Q: What does HSE06 hybrid DFT give for Ti incorporated on the Nb sublattice (TiNb) (site 3 of 3) in CaNb3O8 (space group No. 1) (on 1 of 9 sublattice sites)?
A: The density of states within about 0.4 eV of the Fermi energy is 0.009 states/eV per atom, the total magnetic moment per cell is 2 Bohr magnetons and the highest spin moment of any atom is 0.729 Bohr magnetons.

Q: What does CAM-B3LYP give for Hg incorporated on the Na sublattice (HgNa) in hexagonal elpasolite Cs2NaGaF6 (on 1 of 4 sublattice sites) (remark: doubtful: the run may have ended in a false, metastable or unconverged electronic or spin state)?
A: The calculated largest gap near E_F is 3.488 eV, the calculated occupied-unoccupied gap is 0.000 eV, the total magnetic moment per cell is 0.500 Bohr magnetons and the highest spin moment of any atom is 0.257 Bohr magnetons.

Q: What does AM05 give for Al incorporated on the Sn sublattice (AlSn) in TiRuIrSn (space group No. 119) (on 1 of 8 sublattice sites)?
A: The density of states within about 0.4 eV of the Fermi energy is 0.401 states/eV per atom.

Task: estimate the r2SCAN+D3(BJ)-ATM result for Mg incorporated on the Zn sublattice (MgZn) (next to 2 Pd and 10 Zn) in PdZn8 (space group No. 139) (on 1 of 24 sublattice sites).
Answer: density of states within about 0.4 eV of the Fermi energy 0.249 states/eV per atom

Task: estimate the BEEF-vdW result for the (101) face of Ba2Ag6As5 (space group No. 139) (8.9-Å-thick slab).
Answer: density of states within about 0.2 eV of the Fermi energy 0.354 states/eV per atom

Task: estimate the TM result for C incorporated on the N sublattice (CN) (site 1 of 4) in HfZr6N7 (space group No. 139) (14.3% C-doped).
Answer: density of states within about 0.4 eV of the Fermi energy 0.305 states/eV per atom

Task: estimate the HSE03 result for La2Zn3GaGe4 (space group P-4m2).
Answer: density of states within about 0.4 eV of the Fermi energy 0.288 states/eV per atom

Task: estimate the MS1 result for Ru5Rh7 (space group P2/m).
Answer: density of states within about 0.4 eV of the Fermi energy 0.972 states/eV per atom

Task: estimate the mBEEF result for R-phase BFO.
Answer: highest spin moment of any atom 3.977 Bohr magnetons
As measured, it has an ordered moment of 3.75 μB (R3c, for Fe).

Q: What does HSE06 hybrid DFT give for the (110) face of Y5Cu4Ga (space group No. 123) (9.7-Å-thick slab)?
A: The density of states within about 0.2 eV of the Fermi energy is 0.651 states/eV per atom.

Task: estimate the r2SCAN meta-GGA result for the (11-20) face of ruthenium metal (Ru) (space group No. 166) (5.4-Å-thick slab).
Answer: electron work function 4.5 eV
In experiments on Ru (hcp, P63/mmc), the work function is 4.8 eV (polycrystal).

Task: estimate the HISS+SOC result for a film, in (001) orientation, of ScZnIn2 (approximately 7 Å in thickness, {0001}-oriented in the parent hexagonal frame, magnesium in place of the outermost indium).
Answer: density of states within about 0.2 eV of the Fermi energy 0.512 states/eV per atom